Simulation summary

Q: What does r2SCAN give for the (100) surface plane of Bi2Os2O7 pyrochlore?
A: The surface energy σ is 0.88 J/m2.

Q: What does r2SCAN give for the (010) surface plane of Hf5B6 in Cmmm, no. 65?
A: The surface energy σ is 1.98 J/m2.